dehydrated amorphous SiO2 with strained, exposed Si sites and 1.4 free OH/nm², C atom (bonded to 2 C and N) of intact adsorbed aniline, surface concentration Γ = 0.69 nm⁻²
functional: PBEsol ΔSCF on r2SCAN+rVV10 geometries
remark: not checked against measurements; one small patch, and a learned potential made the glass; the surface is metastable, as it has a lower form
C 1s CLS (ref. C bonded to N and 2 C in gaseous aniline): 0.74 eV